* As at the Σ3 (111)[1-10] symmetric tilt grain boundary in bcc Mo, one solute atom per 0.69 nm²: r²SCAN (remark: this method missed its lab check) segregation energy from a substitutional site in bulk Mo (negative if bound) (most stable site) -1.29 eV